Calculated properties

c-Si, Fe at an interstitial site paired with a substitutional Zn atom, net spin 4 μB at charge 0 and 3 μB at charge -1 / HSE06 / ΔQ (0/-1): 1.38 amu^½ Å / maximum atomic displacement between charge states 0 and -1: 0.14 Å
amorphous mixed oxide of indium, gallium and zinc in the atomic proportions 3:1:1, O atom (bonded to 2 In, 1 Ga and 1 Zn; to 2 In and 2 Zn without the defect; 2.77 Å from the defect) at interstitial H (charge -1; as a hydroxyl; nearest metals In at 2.7 Å, In at 2.8 Å, In at 2.9 Å, In at 3.0 Å and Zn at 3.1 Å) / HSE06 on r2SCAN geometries (remark: such values missed their lab check; a learned potential made the glass; metals trap two of the electrons, and in HSE06 such forms are almost never as stable as charge +1; includes a lasting rearrangement of the glass) / ¹⁷O QCC (C_Q): 4.34 MHz
amorphous Al₂O₃ with 7.2×10¹⁴ OH/cm², reaction [C2F3O2]* + Mo(CO)6 → [C2F3O2]Mo(CO)5* + CO at a full inhibitor layer of CF3COOH (bound by CF3COOH + OH* → C2O2F3* + H2O; 3.6 per nm²), less one molecule per cell,, 1.11 nm² cell, gas at 10 Pa / transition-state theory on r2SCAN+rVV10 (remark: not checked against measurements; one patch of a glass that a learned potential made; the slab has a lower form; with estimated vibrations) / log10 of the net rate per site in s⁻¹ at 150 °C, ignoring competing reactions: -6.8 / log10 of the net rate per site in s⁻¹ at 250 °C, ignoring competing reactions: -5.4 / log10 of the net rate per site in s⁻¹ at 350 °C, ignoring competing reactions: -4.5
one Zr atom on free-standing pristine hexagonal bilayer SiO2, where it lands, in a periodic sheet of 84 atoms / r2SCAN+rVV10 / HOMO energy relative to the vacuum level on the atom's side: -2.65 eV / E_LUMO vs. vacuum level on the side with the atom: -2.34 eV
InGaZnO₄ in the amorphous state, O atom (bonded to 3 Ga; 3.76 Å from the defect) at an O vacancy holding one H (charge -1; as H on metal; the missing O was bonded to 3 In and 1 Ga; nearest metals Ga at 2.0 Å, Ga at 2.2 Å, In at 2.3 Å, In at 2.3 Å and In at 2.9 Å) / LAK on r2SCAN geometries (remark: such values missed their lab check; a learned potential made the glass; metals trap two of the electrons, and in HSE06 such forms are almost never as stable as charge +1; includes a lasting rearrangement of the glass) / ¹⁷O QCC (C_Q): 5.51 MHz
chlorinated (1̄11)-oriented slab of monoclinic HfO₂ with 9.2 × 10¹⁴ chlorine atoms per cm², reaction HfH3* + Cl* → Hf vacancy + HfH3Cl(g) at a top Hf atom (originally bonded to 4 O and 3 Cl), 1.31 nm² cell / r2SCAN+rVV10 (remark: not checked against measurements; includes the strain of a crowded layer; may include a rearrangement of the surface) / E_des(etch product): 5.68 eV
As₂Se₃ in the amorphous state, reaction As-Se + H2O → As-OH + H-Se of one molecule with one As-Se bond, at one 2.5 Å bond picked as typical, with the attacked As bonded to 3 Se, and the leaving Se to 2 As at an angle of 88° to the bond / rev-vdW-DF2 on r2SCAN+rVV10 geometries (remark: the same calculation in r2SCAN+rVV10 missed its lab check on reaction energies; a learned potential made the glass; the attacked bond doesn't fully break) / net reaction energy E_rxn (reference: molecule in vacuum and empty glass matrix, negative values favorable): 0.75 eV
hydroxylated monoclinic ZrO2(-111), with 4.5 bridging OH per nm², carrying the product of O-H* + Ru(EtCp)2 → O-Ru(EtCp)* + EtCpH, reaction Ru(EtCp)* + H2 → RuH* + EtCpH, 1.33 nm² cell, gas at 10 Pa / transition-state theory on rev-vdW-DF2//r2SCAN+rVV10 (remark: not checked against measurements; a lower path may exist; the precursor's own reaction is doubtful; the product can fall back, so it assumes a further step that takes 1 s) / log10 of the net rate per site in s⁻¹ at 150 °C, ignoring competing reactions: -11.3 / log10 of the net rate per site in s⁻¹ at 250 °C, ignoring competing reactions: -10.6 / log10 of the net rate per site in s⁻¹ at 350 °C, ignoring competing reactions: -10.6 / log10 of the net rate per site in s⁻¹ at 450 °C, ignoring competing reactions: -9.8
bixbyite In₂O₃ (Ia3̄), H at an interstitial site paired with F at an interstitial site, charge +1, spin 1/2, about C1 symmetry, nucleus: In with 6 O at 2.10 to 2.22 Å, 2.22 Å from the atom with the most spin / DD-PBE0 on HSE06 geometries (remark: the defect's images may have set the spin's place; the isotropic part lacks core polarization) / ¹¹⁵In isotropic hyperfine constant: -223 MHz / anisotropic ¹¹⁵In hyperfine interaction constant b (A∥ = a + 2b): 6.00 MHz
*SiHCl₂ → *SiCl₂ + *H over Ir(111) / optB88-vdW//rev-vdW-DF2 (remark: not checked against measurements) / reaction energy E_rxn, non-interacting separate adsorbates: -0.80 eV
gas-phase dissociative ionization e⁻ + Zr(vinyl)4 → Zr(vinyl)3⁺ (rearranged) + C2H3 + 2 e⁻ / B2GP-PLYP-D3(BJ)//ωB97X-D3(BJ) (remark: not checked against measurements) / thermochemical threshold Eth(0 K): 9.05 eV
vacant O site in amorphous In–Ga–Zn oxide (In:Ga:Zn = 2:3:1), 174-atom sample no. 6, Fermi level at the conduction band minimum, against ½O2 / HISS (remark: a learned potential made the glass; not checked against measurements) / defect formation energy at the lowest-energy site, q = +2: 3.20 eV / defect formation energy at the lowest-energy site, q = 0: 2.91 eV
reaction Al(CH3CH(CH2)CH3)(hfac)* → Al(hfac)* + CH3CH(CH2)CH3* on Al-terminated θ-CuAl2(001), hfac: hexafluoroacetylacetonate / rev-vdW-DF2 / d(Al–C) at the transition state for the bond being cleaved: 3.19 Å / transition-state imaginary-mode wavenumber with immobile slab atoms, sign dropped: 11 cm-1 / net atomic Bader charges summed over the adsorbate in the transition state: -2.21 e / ZPVE correction to the forward barrier height: -0.05 eV
W_Ga with an additional H near the a-SiO₂/a-InGaZnO₄ interface, model 2, 2.5 Å into the amorphous InGaZnO4 from interface 1 / HISS (remark: one site in one model; includes a wider rearrangement of the stack; the passivant doesn't stay bonded at the defect; an unsure charge correction; its depth differs with its charge; not checked against measurements) / binding energy Eb referenced to an isolated H atom, positive for a bound state, with the defect charge unchanged at +3: 2.51 eV / binding energy Eb referenced to an isolated H atom, positive for a bound state, with the defect charge unchanged at +2: 2.93 eV / energy required to remove the H atom to a free atom, with the Fermi level at the VBM of amorphous InGaZnO₄: 6.37 eV / hydrogen binding energy (positive when bound, relative to the free atom) for a midgap Fermi level in amorphous InGaZnO₄: 4.60 eV
gaseous AsH2Et, name: ethylarsine / B2GP-PLYP-D3(BJ)//ωB97X-D3(BJ) / vertical IE: 9.35 eV / adiabatic ionisation potential (AIP): 8.74 eV
pristine AlN(101̄0) after adsorption of 2.2 HCl/nm², 0.93 nm² cell / r2SCAN+rVV10 (remark: from a provisional projection) / mean Cl-Al ICOHP for added Cl bonded to 1 Al: -7.10 eV / mean ICOBI per Cl–Al bond, added Cl with 1 Al neighbors: 0.81
Ni (Fm3̄m), atomic oxygen adsorbed on the (111) surface, unreconstructed, with the A step (close-packed, with a square microfacet), on the vicinal (557) surface with terraces 12.0 Å wide, one O per 7.3 Å of step, with O in the terrace's middle, in an fcc hollow, bonded to 3 Ni of the terrace / PBEsol / O site moment, m(O): 0.1 μB
amorphous TiO₂ with 4.1×10¹⁴ OH/cm², reaction [C6H6N]* + TiCl4 → Cl* + [C6H6N]TiCl3 at a full inhibitor layer of aniline (bound by aniline + OH* → C6H6N* + H2O; 2.7 per nm²), 1.46 nm² cell, gas at 10 Pa / transition-state theory on HSE06-D3(BJ)//r2SCAN+rVV10 (remark: not checked against measurements; a lower path may exist; from a constrained structure, not a true saddle; one patch of a glass that a learned potential made; the products lie above the transition state; the top may be a constrained point on the way into the layer; with estimated vibrations) / log10(k/s⁻¹) from the adsorbed state at 250 °C: -2.4
quartz (SiO₂) (P3₂21), O self-interstitial paired with Si-site Hf, charge 0, C1 symmetry / HSE06 at r2SCAN's lattice / O–O bond length at the defect: 1.483 Å
gas-phase metathesis AlH(CH₃)₂ + SiH₃N(CH₃)₂ → AlH(N(CH₃)₂)(CH₃) + SiH₃CH₃ / ωB97X-D3(BJ) / internuclear separation of the reacting Al–C bond in the first reactant: 1.95 Å / Mayer bond order (MBO) of the reactive Al–C bond in the first reactant: 1.06 / Hirshfeld partial charge on the Al atom of the first reactant: 0.55 e / internuclear distance of the reacting Si–N bond in the second reactant: 1.72 Å / MBO(Si–N) for the reacting bond in the second reactant: 1.11 / Hirshfeld charge of the silicon atom in the second reactant: 0.34 e
bare Mo(110), C atom (bonded to H, 2 C and Hf; one of 5 alike) of intact adsorbed HfCp(NMe2)3, coverage 0.89 per nm² / r2SCAN on r2SCAN+rVV10 geometries (remark: the hole is probably overscreened in this small cell; a charge-transfer final state, so the main line may lie higher) / Bader charge of C with the core hole (hole charge included): -1.29 e / increase in the adsorbate's Bader electron population with the core hole (an overestimate of the charge transfer): 0.83
interstitial H in amorphous In-Ga-Zn oxide (In:Ga:Zn = 1:4:1), 174-atom sample no. 4 / HISS + transition-state theory with r2SCAN prefactors (remark: a learned potential made the glass; the activation energy is too high, to judge by measurements) / common logarithm of the defect's effective diffusion coefficient in cm² s⁻¹, 100 °C, EF = EC, trapping at charge -1 included: -24.4 / common logarithm of the defect's effective diffusion coefficient in cm² s⁻¹, 200 °C, EF = EC, trapping at charge -1 included: -19.8 / common logarithm of the defect's effective diffusion coefficient in cm² s⁻¹, 300 °C, EF = EC, trapping at charge -1 included: -16.8 / common logarithm of the defect's effective diffusion coefficient in cm² s⁻¹, 400 °C, EF = EC, trapping at charge -1 included: -14.6
a shorted capacitor of wurtzite Al0.67Sc0.33N (0001) between Pt(111) electrodes, 8 cation planes thick, ordered alloy with zigzag chains of the rarer cation, fcc Pt strained to fit the film, abrupt single-domain model, with 1/3 N removed and 1/3 O added for each outermost cation at its top interface, polarized away from the top interface / LDA on r2SCAN+rVV10 geometries (remark: not checked against measurements) / through-thickness electric field in the film (positive along P, negative against it): 0.9 MV/cm
bare TiN(100) slab, reaction BuPO3H2 → O2P(OH)Bu* + H* (by O-H scission, with the H going to the surface's N; BuPO3H2 = butylphosphonic acid), 1.16 nm² cell / r2SCAN+rVV10 / r(H–N) for the bond formed, product structure: 1.02 Å